Q: What does hybrid DFT (HSE06) give for a sheet of zinc gallate (ZnGa2O4)?
A: The E_vac − E_CBM is 4.38 eV.

Q: What does PET-MAD-S 1.6+D3(BJ) (machine-learned potential) give for Au3KS2 in #12 (remark: doubtful: it relaxed to a cell whose proportions differ from the given one's by over 8%)?
A: The arithmetic mean of the Voigt and Reuss shear moduli is 8.52 GPa and the E_Hill is 23.58 GPa.